DFT results

Formula; Case; Functional; Remark; Result
β-Si₃N₄(0001) functionalized with NH₂ at 6.0/nm² and NH at 6.0/nm²; band of the symmetric N-H stretch of weakly hydrogen-bonded NH2 bonded to Si (one mode per cell) at the reacting site after the step N-H* + SiH3(NiPr2) → N-SiH3* + HNiPr2, 1.5 nm² cell; rev-vdW-DF2; the product may have lower forms; d_avg of the bonds involved in the stretching mode 1.021 Å
H–Si(100)(2×1) with one Si–H bond per dimer atom; band of the Si-H stretch of SiH bonded to three Si (one mode per cell) at the reacting site after the step Si-H* + HfI4 → Si-HfI3* + HI, 1.2 nm² cell; rev-vdW-DF2; the product may have lower forms; d_avg of the bonds involved in the stretching mode 1.502 Å
hydroxylated monoclinic HfO2(-111), with 2.3 terminal OH and 2.3 bridging OH per nm²; "band of the antisymmetric Hf-O stretch of O bonded to three Hf (mixed with the antisymmetric Hf-O stretch of O bonded to two Hf; one mode per cell) at the reacting site after the step O-H* + O-HfCl3* → (O)2HfCl2* + HCl (earlier: HfCl4 binds at O-H and loses Cl as HCl), 1.3 nm² cell"; rev-vdW-DF2; the product may have lower forms; d_avg of the bonds involved in the stretching mode 1.963 Å
OH-terminated α-Al₂O₃(0001) with 15.3 bridging OH nm⁻²; "band of the O-C stretch of CH3 bonded to O (the lower in wavenumber of 2 such; 2 modes per cell) at the reacting site after the step O-H* + Hf(OMe)4 → O-Hf(OMe)3* + MeOH, 1.4 nm² cell"; rev-vdW-DF2; the product may have lower forms; d_avg of the bonds involved in the stretching mode 1.411 Å
(101)-oriented alpha-cristobalite SiO₂ with 4.9 Q3 Si-OH surface sites per nm²; band of the O-H stretch of weakly hydrogen-bonded OH bonded to Si (2 modes per cell) at the reacting site after the step O-H* + Si(nPr)(OMe)3 → O-Si(nPr)(OMe)2* + MeOH, 1.6 nm² cell; PBEsol; the product may have lower forms; d_avg of the bonds involved in the stretching mode 0.981 Å
Ge(100)-(2×1), with one OH and one H on each dimer, and every OH on the same side of the row; "band of the antisymmetric C-H stretch of CH3 bonded to N (the higher in wavenumber of 2 such; 3 modes per cell) at the reacting site after the step O-H* + Hf(NMe2)4 → O-Hf(NMe2)3* + HNMe2, 1.3 nm² cell"; PBEsol; the product may have lower forms; d_avg of the bonds involved in the stretching mode 1.104 Å
fluorinated wurtzite ZnO(10-10), with 11.9 F per nm²; "band of the Zn-F stretch of F bonded to two Zn (mixed with the antisymmetric Zn-F stretch of F bonded to two Zn; antisymmetric Zn-F stretch of F bonded to three Zn; one mode per cell), 1.3 nm² cell"; r²SCAN+rVV10; -; "d_avg of the bonds involved in the stretching mode 1.939 Å; axial component of the bond's Cartesian interatomic force constant 7.4 eV/Å²; relative weight of the specified vibration in the band 29 %"
hydroxylated MgO(111), with 13.1 bridging OH per nm²; band of the O-H stretch of OH bonded to three Mg (12 modes per cell), 0.9 nm² cell; PBEsol; -; d_avg of the bonds involved in the stretching mode 0.963 Å
bare Ru(0001) surface; "band of the symmetric Si-C stretch of CH3 bonded to Ru and Si (mixed with the skeletal bend at Ru bonded to C, 9 Ru and Si; one mode per cell) at the reacting site before the step Cl* + SiMe3* → SiMe3Cl (earlier: SiMe3Cl dissociates at its bond to Cl), 1.0 nm² cell"; r²SCAN+rVV10; -; "d_avg of the bonds involved in the stretching mode 1.923 Å; axial component of the bond's Cartesian interatomic force constant 9.4 eV/Å²; relative weight of the specified vibration in the band 64 %"
hydroxyl-covered monoclinic ZrO₂(1̄11) with 4.5 bridged OH groups per nm²; "band of the O-H stretch of OH bonded to two Zr (the higher in wavenumber of 2 such; one mode per cell) at the reacting site after the step O-H* + HfCl4 → O-HfCl3* + HCl, 1.3 nm² cell"; rev-vdW-DF2; the product may have lower forms; d_avg of the bonds involved in the stretching mode 0.975 Å